Computed values

- Ge4SnSe3Te2 in R3m: r2SCAN calculated smallest direct gap 0.689 eV